Simulation summary

Sc3TiCu4 (P4/mmm) | HSE06 | D(E) averaged from about 0.2 eV below to about 0.2 eV above E<sub>F</sub> 0.569 states/eV per atom | electron spin polarization in an energy window around E<sub>F</sub> 2.98 % | maximum site-projected spin moment 1.082 μ_B
TaNi<sub>2</sub>Cu (I-4m2) | LDA | D(E) averaged from about 0.2 eV below to about 0.2 eV above E<sub>F</sub> 0.939 states/eV per atom | average v<sub>F</sub> 2.079 10⁵ m/s
Ti5Pd (Cmmm) | LDA (VWN) | D(E) averaged from about 0.2 eV below to about 0.2 eV above E<sub>F</sub> 1.397 states/eV per atom
Ti4CuAg (P4/mmm) | HSE06 | D(E) averaged from about 0.2 eV below to about 0.2 eV above E<sub>F</sub> 0.380 states/eV per atom
YRh<sub>2</sub>B<sub>2</sub> (Fddd) | OFR2 | D(E) averaged from about 0.2 eV below to about 0.2 eV above E<sub>F</sub> 0.422 states/eV per atom
Co2WAl (P4/mmm) | MS-PBEl | D(E) averaged from about 0.2 eV below to about 0.2 eV above E<sub>F</sub> 0.327 states/eV per atom | average v<sub>F</sub> 5.230 10⁵ m/s
Mg<sub>2</sub>ZnCu<sub>2</sub>O<sub>5</sub> (Imm2) | r²SCAN | D(E) averaged from about 0.2 eV below to about 0.2 eV above E<sub>F</sub> 0.236 states/eV per atom | electron spin polarization in an energy window around E<sub>F</sub> -99.16 % | maximum site-projected spin moment 0.646 μ_B
Pt<sub>7</sub>Ni (Fm-3m), +1% (001) biaxial strain | WC | D(E) averaged from about 0.2 eV below to about 0.2 eV above E<sub>F</sub> 1.728 states/eV per atom | electron spin polarization in an energy window around E<sub>F</sub> -26.74 % | maximum site-projected spin moment 0.949 μ_B
MoBiAs (C2/m) | HSE06 | D(E) averaged from about 0.2 eV below to about 0.2 eV above E<sub>F</sub> 0.528 states/eV per atom
Zr<sub>2</sub>BC (Amm2) | r²SCAN | D(E) averaged from about 0.2 eV below to about 0.2 eV above E<sub>F</sub> 0.381 states/eV per atom | average v<sub>F</sub> 4.584 10⁵ m/s
Nb2Ru2CN (Imm2) | HSE06 | D(E) averaged from about 0.2 eV below to about 0.2 eV above E<sub>F</sub> 0.630 states/eV per atom
Hf<sub>4</sub>RhPd (P4/mmm) | r2SCAN+SOC | D(E) averaged from about 0.2 eV below to about 0.2 eV above E<sub>F</sub> 0.692 states/eV per atom
AlZr<sub>3</sub> (P-6m2) | r²SCAN | D(E) averaged from about 0.2 eV below to about 0.2 eV above E<sub>F</sub> 1.022 states/eV per atom | average v<sub>F</sub> 3.125 10⁵ m/s | isotropically averaged Drude plasma energy 3.938 eV | Drude plasma frequency for light polarized in the basal plane 4.126 eV | ħω_p,c 3.530 eV | (ρλ)_avg over directions 12.52 10⁻¹⁶ Ω m²
Ti2Pb (Cmcm) | PBEsol | D(E) averaged from about 0.2 eV below to about 0.2 eV above E<sub>F</sub> 1.165 states/eV per atom | G<sub>VRH</sub> 47.25 GPa | isotropic Young's modulus in the Voigt–Reuss–Hill (VRH) scheme 124.3 GPa | polycrystalline Poisson's ratio ν (Hill average) 0.315 | isotropic aggregate V<sub>P</sub> 4.402 km/s | transverse acoustic velocity v<sub>T</sub> in polycrystalline form 2.286 km/s
Zn<sub>3</sub>SiAl (P6<sub>3</sub>mc) | SG4 (remark: doubtful: the k-mesh, or the interpolation on it, may be too coarse) | D(E) averaged from about 0.2 eV below to about 0.2 eV above E<sub>F</sub> 0.256 states/eV per atom
Pd2Tl3 (P-3m1) | rMS-RPBEl | D(E) averaged from about 0.2 eV below to about 0.2 eV above E<sub>F</sub> 0.274 states/eV per atom